[PBE0-D3(BJ)//ωB97X-D3(BJ)] the gas-phase dissociative electron attachment e⁻ + ZrBr3 → ZrBr2 + Br⁻ (remark: not checked against measurements): thermochemical threshold energy at 0 K = 1.28 eV
[CCSD(T)//ωB97X-D3(BJ)] the gas-phase dissociative electron attachment e⁻ + NiHI → NiI + H⁻ (remark: not checked against measurements): thermochemical threshold energy at 0 K = 1.43 eV
[CCSD(T)//ωB97X-D3(BJ)] the gas-phase dissociative electron attachment e⁻ + BaCl → Ba + Cl⁻ (remark: not checked against measurements): thermochemical threshold energy at 0 K = 1.01 eV
[B2GP-PLYP-D3(BJ)//ωB97X-D3(BJ)] the gas-phase ion-pair formation e⁻ + Hf(OH)3 → Hf(OH)2⁺ + OH⁻ + e⁻ (remark: not checked against measurements): thermochemical threshold energy at 0 K = 10.27 eV
[r2SCAN-D4//ωB97X-D3(BJ)] gas-phase electron–InClI2 collision process yielding the InI2⁺ fragment ion, a neutral Cl atom and 2 free electrons (remark: not checked against measurements): thermochemical threshold energy at 0 K = 11.04 eV
[CCSD(T)//ωB97X-D3(BJ)] gas-phase electron–SiOCl(OH) collision process yielding the SiO(OH)⁺ fragment ion, a neutral Cl atom and 2 free electrons (remark: not checked against measurements): thermochemical threshold energy at 0 K = 13.58 eV
[ωB97M-V//ωB97X-D3(BJ)] electron-impact ion-pair formation from gas-phase HfCl2Br giving HfCl2⁺ and Br⁻ (remark: not checked against measurements): thermochemical threshold energy at 0 K = 8.71 eV
[B2GP-PLYP-D3(BJ)//ωB97X-D3(BJ)] electron-impact ion-pair formation from gas-phase SiH3SiH giving Si(SiH3)⁺ and H⁻ (remark: not checked against measurements): thermochemical threshold energy at 0 K = 10.19 eV
[B2GP-PLYP-D3(BJ)//ωB97X-D3(BJ)] dissociative ionization of gaseous SiCl3(OSiH3) to SiCl3⁺ + SiH3O + 2e⁻ by electron impact (remark: not checked against measurements): thermochemical threshold energy at 0 K = 13.65 eV
[PBE0-D3(BJ)//ωB97X-D3(BJ)] appearance of F⁺ from gaseous WHF under electron impact (co-products: WH + 2 e⁻) (remark: not checked against measurements): thermochemical threshold energy at 0 K = 22.92 eV
[PBE0-D3(BJ)//ωB97X-D3(BJ)] gas-phase ion-pair formation e⁻ + InMe(O2CH) → InMe⁺ + O2CH⁻ + e⁻ (remark: not checked against measurements): thermochemical threshold energy at 0 K = 6.85 eV
[r2SCAN-D4//ωB97X-D3(BJ)] the gas-phase ion-pair formation e⁻ + c-C4H6F2 → C4H5F2⁺ (SMILES FC1(F)[CH]CC1) (rearranged) + H⁻ + e⁻, parent molecule: 1,1-difluorocyclobutane (remark: not checked against measurements): thermochemical threshold energy at 0 K = 10.44 eV
[B2GP-PLYP-D3(BJ)//ωB97X-D3(BJ)] the gas-phase dissociative electron attachment e⁻ + TaOBr → TaBr + O⁻ (remark: not checked against measurements; a ground state's spin is unsure; spin-contaminated): thermochemical threshold energy at 0 K = 6.81 eV
[B2GP-PLYP-D3(BJ)//ωB97X-D3(BJ)] gas-phase electron–AsO2F collision process yielding the AsOF⁺ fragment ion, a neutral O atom and 2 free electrons (remark: not checked against measurements): thermochemical threshold energy at 0 K = 14.02 eV
[B2GP-PLYP-D3(BJ)//ωB97X-D3(BJ)] the gas-phase dissociative ionization e⁻ + Ir(CO)3(NO) → Ir(CO)3⁺ + NO + 2 e⁻ (remark: not checked against measurements): thermochemical threshold energy at 0 K = 10.25 eV
[r2SCAN-D4//ωB97X-D3(BJ)] the gas-phase dissociative ionization e⁻ + NFCl → NF + Cl⁺ + 2 e⁻ (remark: not checked against measurements): thermochemical threshold energy at 0 K = 15.15 eV